First-principles data

PET-MAD-S 1.6+D3(BJ) (machine-learned potential) predicts that IClF6 (Cm) has a volume of 16 Å³ per atom.
PBE+D3(BJ) predicts that the MgZnSSe(11-20) surface (R3m) (6.0 Å thick film) (remark: doubtful: it includes the strain energy of another functional's geometry) has a surface energy of 0.7 J/m².
DFT-PBE gives a neutral Al-on-Cu antisite in CuAl3 (P4/mmm) (32-atom cell, Cu-rich) a formation energy of 0.7 eV.
PBE+D3 gives P_Se (next to 3 Ga) in ordered In0.5Ga0.5Se (P63mc) (biaxial ε_∥ = -1.5% on (0001), 6.25% P) (remark: doubtful: the moment doesn't fit the electron count, so bands are partly filled on this k-mesh) a net spin moment of the cell of 0.556 μB and a largest spin moment on one atom of 0.132 μB.
optB88-vdW predicts that CoAl4 (I4/m) (remark: doubtful: it includes the strain energy of another functional's geometry) has a formation energy of -0.2 eV per atom. Experiment gives CoAl4 (γ) a formation enthalpy of -161 kJ/mol.
SevenNet-0 (machine-learned potential) predicts that ordered Ga0.5Al0.5N (P3m1) has a formation energy of -1.0 eV per atom.
DFT-PBE gives the HfTa2C3(10-10) surface (P-3m1) (5.5 Å thick film) a work function of 4.5 eV.
DFT (r2SCAN) gives Na2CO3 (C2/m) (remark: doubtful: it includes the strain energy of another functional's geometry) a formation energy of -1.9 eV per atom. In experiments on it, the formation enthalpy is -1131 kJ/mol, or -1.954 eV/atom (298 K).